At the HSE06 hybrid DFT level, a (10-10)-oriented surface of trigonal Pt3Cu2 (P-3m1) (9.4 Å slab) (remark: doubtful: it includes the strain energy of another functional's geometry) shows a surface energy of 2.08 J/m2.

At the DFT-LDA level, Nb8Mn3Fe5 (Pm-3m) shows a density of states within about 0.4 eV of the Fermi level of 0.989 states/eV per atom, a spin polarisation near the Fermi level of 36.07 % and a largest spin moment on one atom of 1.058 μB.